DFT results

Q: What does DFT-LDA give for Zr2InN (R3m)?
A: The ΔH$_f$ is -1.34 eV/atom.

Task: estimate the HSE06 hybrid DFT result for Sc$_3$Co$_2$Ga intermetallic (P4/mmm, No. 123).
Answer: ΔH$_f$ -0.61 eV/atom